Simulation summary

Formula  Case  Theory  Remark  Electric quadrupole coupling constant C_Q of the O-17 nucleus [MHz]  Quadrupolar asymmetry parameter η_Q
amorphous InGaZnO4  O atom (neighbours Ga at 1.82 Å (which has 4 O), Zn at 1.91 Å (4 O), Zn at 2.01 Å (4 O); 3.04 Å from the defect) at an O vacancy holding one H (charge +1; as H on metal; the missing O was bonded to 1 Ga and 3 Zn; nearest metals Zn at 1.8 Å, Zn at 1.9 Å, Zn at 2.6 Å, Ga at 3.0 Å and In at 3.4 Å)  r2SCAN  such values missed their lab check; a learned potential made the glass  4.75  0.78